r2SCAN+U gives NaV2F5 in I4mm an energy of the lowest non-ferromagnetic order relative to the ferromagnetic state of -363 meV per magnetic atom.